Computed values

At the DFT-r2SCAN level, Mg₂CuInSe₄ (space group I4̄2m, No. 121) shows a calculated density of 4.430 g/cm^3, a ⟨d_NN⟩ of 2.496 Å, an a of 5.891 Å, a cell parameter along the c axis of 11.72 Å and an average In-site bond length (4 nearest neighbors) of 2.611 Å.
According to DFT-r2SCAN, Sn₃HgPb₂S₆ (space group P3̄1m, No. 162) has a calculated density of 6.461 g/cm^3, a ⟨d_NN⟩ of 2.898 Å, an a of 6.923 Å, a cell parameter along the c axis of 7.204 Å, an average distance between Hg and its 12 nearest neighbours of 3.396 Å and an average distance between Pb and its 12 nearest neighbours of 3.419 Å.